Simulation summary

Calculations on an N vacancy with added F near the interface of Si3N4 on the polar faces of GaN (5.1 Å into the amorphous Si3N4 from interface 1, the Ga face, (0001), of GaN against Si3N4) with r²SCAN (remark: one site in one model; shallow levels aren't counted) yield a lowest-energy charge state over the entire GaN bandgap of 2 e.
With HSE, we obtain for V_N with Cl added near the fully strained Al0.25Ga0.75N/GaN(0001) interface (distance from interface 1 1.6 Å, within GaN, (0001) Ga-face in contact with Al0.25Ga0.75N) (remark: one site in one model; shallow levels aren't counted) a lowest-energy charge state over the entire GaN bandgap of 2 e.
With HSE, we obtain for an O vacancy with added 2 F near the interface of HfO2 on GaN(0001) (0.8 Å into the amorphous HfO2 from interface 1, the Ga face, (0001), of GaN against HfO2) (remark: one site in one model; shallow levels aren't counted; includes a wider rearrangement of the stack) a lowest-energy charge state over the entire GaN bandgap of 0.00 e.
Calculations on the oxygen vacancy with an added fluorine atom near the interface of Al2SiO5 deposited on GaN(0001) (GaN(0001)/a-Al2SiO5, Ga face, interface 1, distance 0.8 Å into a-Al2SiO5) with HISS (remark: one site in one model; shallow levels aren't counted) yield a lowest-energy charge state over the entire GaN bandgap of 1 e.